Calculated properties

compound; theory; remark; zero-frequency dielectric constant
melt-quenched amorphous 40SnO₂-39ZnO-21SiO₂ (mol%); r²SCAN; a learned potential made the glass; 12.0
melt-quenched amorphous 38.7In₂O₃·22.6Ga₂O₃·38.7ZnO; r²SCAN; a learned potential made the glass; 15.3
melt-quenched amorphous 83HfO₂-17Nb₂O₅ (mol%); r²SCAN; a learned potential made the glass; 22.7
melt-quenched amorphous 82Al₂O₃-18Ta₂O₅ (mol%); r²SCAN; a learned potential made the glass; 10.1